Simulation summary

According to r²SCAN+rVV10, a Pca2_1 ZrO2 (101) slab in vacuum (4 cation layers) (polar axis c, with 3 H2O taken up on each face and 1 × (H⁺ taken off on the positive face and H⁺ added on the negative face) per 37 Å² cell) (remark: not checked against measurements) has a d_avg(H2O–cation) for 1-coordinate H2O at the negative polar surface of 2.37 Å and an average net Bader charge of 1-fold cation-coordinated H2O at the negative polar surface of 0.00 e.
According to r²SCAN with HSE06 band edges, a germanium substitutional on tantalum in Ta3N5 (Cmcm) (on the 8f site with 6 N neighbours at a mean 2.09 Å, with chemical potentials relative to the elements of 0 eV for Ge and -1.68 eV for Ta) (remark: not checked against measurements) has a formation energy at the VBM for charge state +3 of 1.19 eV, a formation energy at the VBM for charge state +2 of 1.95 eV, a formation energy at the VBM for charge state -1 of 4.57 eV and a ΔH_f (E_F = E_VBM + E_g/2) of 3.43 eV.
According to rev-vdW-DF2, Co(CO)3(NO) adsorbed on Si-terminated CoSi2(111) has a longest cobalt-carbon bond length in the adsorbate of 1.80 Å, a C–O bond distance in the adsorbate of 1.15 Å, a Co–N bond distance in the adsorbate of 1.65 Å and a N–O bond distance in the adsorbate of 1.16 Å.
According to r²SCAN on HSE06 geometries, the vacancy-hydrogen pair (Va_N–H_i) in beta-Si3N4 (charge +1, spin 1/2, on the N site with 3 Si at a mean 1.73 Å, about Cs symmetry, nucleus: Si with 3 N at 1.71 to 1.73 Å, with the most spin) (remark: this charge is never the stable one) has a site spin magnetisation (Voronoi-cell integration) of 0.216 electrons.
At the rev-vdW-DF2 level, O in place of one N atom 2.4 Å below the N-terminated ε-TaN(10-11) surface (remark: metastable, as the impurity lies lower away from the site) shows a vertical offset of O above the highest atoms of the clean substrate of -2.37 Å, a distance of O from the ideal lattice position of 0.02 Å, a closest oxygen–tantalum contact distance of 2.05 Å, an atoms-in-molecules (AIM) charge of oxygen of -1.29 e and a greatest distance moved by a host atom of 0.06 Å.
According to r²SCAN with semicore states, an In atom (bonded to 5 O at 2.00 to 2.29 Å) in amorphous InGaZnO_x (In/Ga/Zn molar ratio 2/2/1) (defect-free, quenched sample 7) (remark: such values missed their lab check, which had only other elements; a learned potential made the glass) has an indium-115 quadrupolar coupling C_Q of -422 MHz.
According to ωB97M(2)//PBE0-D3(BJ), the gas-phase reaction WBr4 + SiH4 → WHBr3 + SiH3Br (remark: not checked against measurements; oxidative addition wasn't searched) has a ΔH‡ (298 K), one step, relative to separated reactants of 76.9 kJ mol⁻¹.
At the binary-encounter-Bethe (BEB) theory on Hartree-Fock orbitals with an ωB97M-V threshold level, gaseous TaCl3Br (name: bromotrichlorotantalum) (remark: not checked against measurements; Hartree-Fock's electronic state may differ from DFT's) shows a peak total electron-impact ionisation cross-section of 16.5 Å² and an electron energy at the ionization cross section maximum of 70 eV.
According to scalar-relativistic MP2, an isolated Y⁰–La⁰ atom pair (lowest electronic state found, relative to the separate atoms) (remark: not checked against measurements) has an interatomic potential at 2.4 Å of -1.423 eV.
According to PBE0-D3(BJ)//ωB97X-D3(BJ), the gas-phase dissociation SrMe → Sr + CH3 (remark: not checked against measurements) has a ΔE_diss(0 K) of 1.52 eV.
According to r2SCAN, interstitial Cu in wurtzite ZnO (P63mc) (charge +1) has a d_NN(Cu–O) of 1.80 Å, a spring constant for stretching between copper and the closest oxygen atom of 17.4 eV/Å², a distance between Cu and its 2nd closest neighboring O atom of 1.84 Å, a k_stretch(Cu–O) for the 2nd closest O atom to Cu of 13.9 eV/Å², a d_NN(Cu–Zn) of 2.27 Å and a spring constant for stretching between copper and the closest zinc atom of 7.2 eV/Å².
At the r²SCAN with HSE06 band edges level, a phosphorus interstitial defect in wurtzite BeO (P63mc) (remark: a lower state may be missing; such peaks were too low in GaN) shows a luminescence band maximum for radiative capture of an electron by the defect with charge +1 of 1.50 eV.
At the r²SCAN+rVV10 level, SiH4 on the bare tungsten (110) surface (coverage 0.88 per nm², intact) (remark: partly dissociated, with a bond stretched by over 18%; at best metastable, as a reacted form is lower in r2SCAN+rVV10) shows a d_min(Si_ads-W_surf) of 2.51 Å, a d_min(H_ads-W_surf) of 1.81 Å and a largest Si-H bond length change, adsorbed minus free molecule of 0.270 Å.
According to transition-state theory on rev-vdW-DF2//r²SCAN+rVV10, the reaction O-H* + MoCl5 → O-MoCl4* + HCl at a full inhibitor layer of hexafluoroacetylacetone (enol) (bound by Hhfac + OH* → C5HO2F6* + H2O; 2.7 per nm²), less one molecule per cell, on amorphous Al2O3 with 7.2 OH per nm² (1.11 nm² cell, gas at 10 Pa) (remark: not checked against measurements; one patch of a glass that a learned potential made; the slab has a lower form; with estimated vibrations) has a log10 of the site-normalized net reaction rate in s⁻¹ at 250 °C, with competing channels neglected of -2.9, a log10 of the site-normalized net reaction rate in s⁻¹ at 400 °C, with competing channels neglected of -2.7 and a log10 of the site-normalized net reaction rate in s⁻¹ at 550 °C, with competing channels neglected of -2.6.
According to ωB97M-V//ωB97X-D3(BJ), gaseous MnH(CO)3⁺ (sextet, cation of: tricarbonylhydridomanganese) (remark: a ground state's spin is unsure) has an electronic energy of the quartet relative to the sextet of 0.17 eV.
According to PBEsol, Mg-substituted anatase TiO2 with 1 Mg on the Ti sublattice and 1 vacancy on the O sublattice per 16 f.u. (lowest arrangement found, stress-free, space group Pm, the ideal anatase cell's axes a ≤ b, single domain at 0 K and fixed strain) (remark: the same calculation in r2SCAN+rVV10 missed its lab check; the cell is polar, so this may be a frozen ferroelectric's response) has a b-axis relative permittivity between −1 and +1 MV/cm of 61.2, a field-induced polarization at 1 MV/cm along the b axis, for the stiffer field polarity of 5.26 μC cm⁻², a b-axis energy storage density (ESD) at 1 MV/cm in the stiffer sense of 2.55 J/cm³, a field-induced polarization at 1 MV/cm along b in the softer sense of 5.40 μC cm⁻² and a dielectric energy density at 1 MV/cm applied in the more easily polarised sense of the b axis of 2.65 J/cm³.
According to LAK on r²SCAN geometries, an O atom (bonded to 1 In, 1 Ga and 1 Zn; to 2 In, 1 Ga and 1 Zn without the defect; 1.55 Å from the defect) at interstitial H (charge -1; as a hydroxyl; nearest metals Zn at 2.6 Å, In at 2.7 Å, In at 2.7 Å, In at 2.7 Å and In at 2.9 Å) in amorphous InGaZnO4 (cooled at 270 K/ps) (remark: such values missed their lab check; a learned potential made the glass; it may ionize in a larger cell; metals trap two of the electrons, and in HSE06 such forms are almost never as stable as charge +1) has a nuclear quadrupole coupling constant C_Q of ¹⁷O of 2.72 MHz.
At the HSE06 level, the silicon-vacancy pair (Si_Hf–Va_O) in baddeleyite-type HfO2 (charge -1, spin 1/2, on the O site with 3 Hf at a mean 2.08 Å, about C1 symmetry, nucleus: Hf with 7 O at 2.03 to 2.25 Å, 3.41 Å from the atom with the most spin) (remark: the isotropic part lacks core polarization) shows a principal component of A(¹⁷⁷Hf) with the smallest absolute value of 16.3 MHz, an intermediate-magnitude principal value of the ¹⁷⁷Hf hyperfine tensor of 16.9 MHz and a hafnium-177 hyperfine interaction tensor eigenvalue farthest from zero of 19.1 MHz.
At the HISS level, interstitial-type O defect near the boundary of non-crystalline SiO2 on non-crystalline InGaZnO4 (0.4 Å into the amorphous InGaZnO4 from interface 2, bonded to 1 O + 1 Si at charge +1, bonded to 1 Si + 1 Zn at charge -2) (remark: one site in one model; the defect moves or rebonds away from this site; the same calculation in HSE06 missed its lab check) shows a disproportionation energy U_eff for 2 D^q → D^(q+1) + D^(q−1), q = 0 of 1.50 eV.
At the r²SCAN+rVV10 level, vacancy-compensated Be-doped Pca2₁ HfO2, Be on 3.12% of cation sites and vacancies on 1.56% of O sites (stress-free, one quasi-random Hf31BeO63 cell, single domain, axis 1 the long one and 3 along the polarization as counted from fluorite) shows a clamped-ion piezoelectric coefficient e33 of 0.59 C/m2, a relaxed-ion minus clamped-ion piezoelectric constant e33 of -2.22 C/m2 and a clamped-ion component C33 of the elastic tensor of 450 GPa.
According to rev-vdW-DF2, the conversion of TiI2* and H* to TiI* and HI* on the Si-terminated (210) facet of TiSi (unit cell with b < c < a) (remark: this method puts whole depositions too far uphill) has a reaction energy at infinite separation of the adsorbed species of 2.14 eV.
According to rev-vdW-DF2, the reaction SiHBr3* → SiHBr2* + Br* on Si-terminated NbSi2(10-12) (remark: not checked against measurements) has a reaction energy at infinite separation of the adsorbed species of -1.35 eV.
At the HSE06 level, tetragonal (P42/nmc) ZrO2 with Gd on 12.5% of the cation sites and Ta on 12.5% of the cation sites (stress-free, one quasi-random Zr24Gd4Ta4O64 cell) (remark: the same calculation in r2SCAN+rVV10 missed its lab check) shows a tr(ε^S)/3 (static, relative) of 40.4, a minimum principal value of the static relative permittivity tensor at fixed strain of 24.2, an intermediate principal component of the static permittivity tensor (clamped) of 47.5 and a highest principal component of the static clamped-strain permittivity of 49.5.
At the r²SCAN+rVV10 level, Ag5 cluster adsorbed on Si(111) with 1 ML H (H to top Si atom ratio of 1:1) (lowest form found, unreacted with the surface) (remark: this method missed its lab check; rests on an intact structure that is metastable against reacting with the surface; the flat form isn't level) shows a ΔE for detaching one adatom to infinite separation on the surface of 1.40 eV.